Sc2Ga3Al3N8 [Pm], neutral Al-on-Ga antisite (site 1 of 3), 32-atom cell, from the pure elements | PBEsol | formation enthalpy -1.70 eV